First-principles data

[r²SCAN+U] CoOF in P21: density = 5.07 g/cm³, energy above competing phases = 115 meV/atom